DFT results

Within optB88-vdW, the α-quartz SiO₂(0001) surface [P3₁21] (12.9 Å slab) is found to have an ionization potential of 8.6 eV. When SiO2 (amorphous) is measured, the ionisation energy is 9.4 eV.
Within PBE, AlBN₂ [Cm] is found to have a volume of 9 Å³/atom.